Simulation summary

Within r²SCAN, a (10-17) slab of Pb3Ta4O13 (lead tantalum oxide) [R3m] is found to have a surface energy σ of 1.11 J m-2. Within r2SCAN+rVV10, the (110) surface of karrooite (MgTi2O5) [Cmcm] is found to have a surface energy σ of 1.04 J m-2. The (112) surface of InAl3O6 [Pna21] was studied in r²SCAN, where its surface energy σ equals 1.54 J m-2. The (10-12) surface of β-Mg3As2 [P-3m1] was studied in r2SCAN+rVV10, where its surface energy σ equals 0.75 J m-2. Within r²SCAN, a (001) slab of C49 HfSi2 [Cmcm] is found to have a surface energy σ of 1.51 J m-2. A (110) slab of TiGaAcSrO6 [F-43m] was studied in r²SCAN, where its surface energy σ equals 1.39 J m-2. Within r2SCAN+rVV10, a (122) slab of Al3SbTe3 [Amm2] is found to have a surface energy σ of 0.47 J m-2. Within r²SCAN, a (001) slab of NiCoZr2GeSb [I2_12_12_1] (non-spin-polarized) (remark: may be polar) is found to have a surface energy σ of 1.97 J m-2. Within r2SCAN+rVV10, a (102) slab of SnTe3 (tin telluride) [P4/mmm] (remark: perhaps lowered by a distortion) is found to have a surface energy σ of 0.30 J m-2. Within r²SCAN, a (11-20) slab of Y2InGa3O9 (yttrium indium gallium oxide) [P6_3cm] is found to have a surface energy σ of 0.90 J m-2. Within r2SCAN+rVV10, a (100) slab of chalcopyrite BeGeAs2 is found to have a surface energy σ of 1.13 J m-2. A (120) slab of MgZn3O4 (magnesium zinc oxide) [Pmn2_1] was studied in r²SCAN, where its surface energy σ equals 1.24 J m-2. Within r²SCAN, a (101) slab of GaSiPN4 [I2_12_12_1] is found to have a surface energy σ of 2.23 J m-2. A (20-21) slab of V2WC3 (vanadium tungsten carbide) [P6_3/mmc] was studied in r²SCAN, where its surface energy σ equals 3.05 J m-2. Within r²SCAN, a (100) slab of Be2PdO3 (beryllium palladium oxide) [P4_2/mmc] (remark: may be polar) is found to have a surface energy σ of 1.43 J m-2. A (010) slab of MnBeB3 (manganese beryllium boride) [Pmn2_1] (non-spin-polarized) was studied in r²SCAN, where its surface energy σ equals 2.81 J m-2. Within r²SCAN, a (10-10) slab of intermetallic Zr8Re [R-3] is found to have a surface energy σ of 1.73 J m-2. Within r²SCAN, a (20-21) slab of MoOs4B5 (molybdenum osmium boride) [P-6m2] is found to have a surface energy σ of 3.08 J m-2. Within r²SCAN, a (10-10) slab of ThNb3O6 (thorium niobium oxide) [P6_322] is found to have a surface energy σ of 1.41 J m-2. Within r²SCAN, the (011) surface of La3Ni3Si7 [Amm2] (no spin) is found to have a surface energy σ of 1.37 J m-2. Within r²SCAN, the (101) surface of In2B3Se3 [P-1] is found to have a surface energy σ of 0.18 J m-2. Within r2SCAN+rVV10, the (11-1) surface of Cs6SBr [C2/m] is found to have a surface energy σ of 0.11 J m-2. Within r2SCAN+rVV10, a (114) slab of Bi2SnCuCo3Zr3 [Imm2] (non-spin-polarized) (remark: may be polar) is found to have a surface energy σ of 1.84 J m-2. Within r²SCAN, a (111) slab of intermetallic Sr4LaPt2 [C2/c] is found to have a surface energy σ of 0.52 J m-2. A (111) slab of HfSnO4 (hafnium tin oxide) [P2_12_12] was studied in r²SCAN, where its surface energy σ equals 1.50 J m-2. A (10-11) slab of TiCoB (titanium cobalt boride) [P-62m] (non-spin-polarized) was studied in r²SCAN, where its surface energy σ equals 3.35 J m-2. The (11-20) surface of LuHf7NiRh4Ir3Bi8 [R3m] (no spin) was studied in r2SCAN+rVV10, where its surface energy σ equals 2.00 J m-2. A (021) slab of Ag2AuIrS4 (silver gold iridium sulfide) [Pbam] was studied in r²SCAN, where its surface energy σ equals 0.79 J m-2. A (110) slab of AgTlGeTe3 [P4/mcc] was studied in r²SCAN, where its surface energy σ equals 0.19 J m-2. Within r²SCAN, a (10-14) slab of Bi4Ru3IrO14 (bismuth ruthenium iridium oxide) [R-3m] is found to have a surface energy σ of 1.00 J m-2. Within r2SCAN+rVV10, a (001) slab of HfTa2Sb (hafnium tantalum antimonide) [P4_2/mmc] is found to have a surface energy σ of 2.09 J m-2. Within r²SCAN, a (0001) slab of intermetallic LaPt4Cu [P-6m2] is found to have a surface energy σ of 1.73 J m-2.